Simulation summary

## Ga5InP4Sb2 (P3m1)
PET-OMAD-S (machine-learned potential) results
VRH shear modulus G: 30.14 GPa
Young's modulus E in the Hill approximation: 78.11 GPa
elastic constant C$_{11}$: 106.4 GPa
elastic constant C$_{12}$: 46.79 GPa
elastic constant C$_{13}$: 32.97 GPa
elastic constant C$_{33}$: 136.8 GPa

## Cr$_2$Al (I4/mcm)
r2SCAN results
ΔH$_f$: 0.47 eV/atom
expt.: Cr2Al (C11, I4/mmm): formation enthalpy = -32.7 kJ/mol

## VPd$_3$ (Pm$\bar{3}$m), uniaxial strain ∥ [001]: +4.5%, transverse dimensions constant
TPSS results
remark: doubtful
mean Fermi speed: 2.304 10⁵ m/s

## CuCNS (P6$_3$mc)
PBEsol results
onset of the high-absorption region (α ≥ 10/μm): 3.066 eV
reflectivity at 589 nm: 20.19 %
n at 589 nm: 2.632
extinction coefficient κ (λ = 589 nm): 0.000
n at 193 nm: 1.883
extinction coefficient κ (λ = 193 nm): 0.728

## NaBaHgBi (F$\bar{4}$3m), +0.5% biaxial strain parallel to (111)
r2SCAN results
E$_{strained}$ − E$_{unstrained}$: 0.120 meV/atom
⟨σ$_∥$⟩ (tension positive): 0.170 GPa

## LuAg$_4$ (I4/m)
BEEF-vdW results
D(E) averaged from about 0.2 eV below to about 0.2 eV above E$_F$: 0.363 states/eV per atom

## MoRh$_3$Al$_2$ (P4/mmm), uniaxial [001] strain of -0.75%
LDA results
remark: doubtful: the average over energy may be far from the value at the Fermi level itself, and can even change the other way
D(E) averaged from about 0.2 eV below to about 0.2 eV above E$_F$: 0.380 states/eV per atom

## SnH2F2 (C2/c), at 1 GPa
r2SCAN+D3(BJ) results
remark: doubtful
mean atomic volume: 11.4 Å3/atom